We ran HISS on B substituting for the C atom at a dangling-bond site (three Si back bonds) near the interface between SiO₂ and the polar faces of 4H-SiC (1.0 Å into the 4H-SiC from interface 2, the C face, (000-1), of 4H-SiC against SiO2) (remark: one site in one model; not checked against measurements) and found that its passivation reaction energy (negative if exothermic) exchanging atoms with α-rhombohedral B and graphite (Fermi level at mid-gap of 4H-SiC) is 1.02 eV.